low-density a-InGaZnO₄ (ρ = 5.53 g/cm³), O atom (bonded to 2 In and 1 Zn; 3.09 Å from the defect) at an O vacancy (charge +2; the missing O was bonded to 3 In and 1 Zn; nearest metals In at 2.2 Å, In at 2.4 Å, In at 2.8 Å, In at 3.3 Å and Zn at 3.5 Å)
functional: r2SCAN
remark: such values missed their lab check; a learned potential made the glass; includes a lasting rearrangement of the glass
¹⁷O quadrupole coupling C_Q (eQV_zz/h): 5.52 MHz
electric-field-gradient (EFG) asymmetry η: 0.67